[DFT-HSE06] Rb2SeBr4 (I4/mmm), I substituting for Br, 1 in 16: calculated widest gap near the Fermi level = 2.848 eV, calculated gap between filled and empty levels = 2.848 eV
[DFT-PBEsol] β-RuP4 (P-1, triclinic): onset of strong absorption (10 per μm) = 1.724 eV, reflectance at 589 nm = 46.31 %, refractive index at 589 nm = 5.026, extinction coefficient at 589 nm = 1.063, refractive index at 193 nm = 1.859, extinction coefficient at 193 nm = 3.075
[r2SCAN+SOC] (110)-oriented intermetallic Pt4PdZn5 surface (P4/mmm, tetragonal), 8.0 Å thick film: work function = 4.65 eV
[DFT-PBEsol] (110)-oriented intermetallic Ba3Mg2 surface (P4/mmm, tetragonal), 12.1 Å thick film: surface energy = 0.43 J/m2
[DFT-r2SCAN] (110)-oriented intermetallic TiRuIrAl surface (F-43m, cubic), 8.5 Å thick film: calculated band gap = 0.00 eV
[DFT-HSE06] (100)-oriented intermetallic YScAg4 surface (Cmmm, orthorhombic), 5.1 Å thick film: work function = 3.37 eV
[DFT-PBEsol] intermetallic HfZr2NbZn8 (Cm, monoclinic), neutral Zn-on-Zr antisite (Zn_Zr) (next to 1 Hf, 12 Zn and 3 Zr), 36-atom host supercell: density of states within about 0.4 eV of the Fermi level = 0.783 states/eV per atom
[DFT-HSE06] SnGe7Se8 (Cm, monoclinic) (remark: doubtful: it includes the strain energy of another functional's geometry): energy of mixing from SnSe and GeSe in the Pnma structure = 0.883 meV/atom
[DFT-HSE06] Nb3Si5C8 (P3m1): density of states within about 0.4 eV of the Fermi level = 0.250 states/eV per atom
[DFT-r2SCAN] (010)-oriented intermetallic IrGaAl4 surface (I4_1/amd, tetragonal), 4.2 Å thick film: mean distance to the nearest neighbour = 2.461 Å, distance between the film's outermost nuclei = 2.596 Å, shortest distance between two atoms = 2.388 Å
[r2SCAN+rVV10] calcium rhodium silicide (CaRhSi) (P4/nmm, tetragonal), As incorporated on the Si sublattice (As_Si), 1 out of 8: density of states within about 0.4 eV of the Fermi level = 0.479 states/eV per atom
[DFT-r2SCAN] yttrium rhodium boride (YRh4B4) (P4_2/nmc, tetragonal), C incorporated on the B sublattice (C_B), 1 out of 16: lattice constant a = 5.298 Å, lattice constant c = 7.431 Å, mean distance from the doped site to its nearest neighbour = 1.571 Å, change in volume per atom = -0.239 %
[DFT-PBEsol] lanthanum thallium carbide (La3TlC) (Pm-3m, cubic), neutral C monovacancy (V_C), 35-atom host supercell, chemical potentials taken from the elemental phases: formation energy = -0.53 eV
[PET-OMat-S (machine-learned potential)] (110)-oriented Heusler SnCo2Ti surface (Fm-3m, cubic), 4.2 Å thick film: surface energy = 1.46 J/m2
[DFT-HSE06] (10-10)-oriented intermetallic Sc3CoIn surface (P6_3/mmc, hexagonal), 11.8 Å thick film: calculated band gap = 0.00 eV
[DFT-HSE06] intermetallic Ca2GaBi4 (I4/mmm, tetragonal), neutral Ca monovacancy (V_Ca), 28-atom host supercell, chemical potentials taken from the elemental phases (remark: doubtful: it includes the strain energy of another functional's geometry): formation energy = 2.39 eV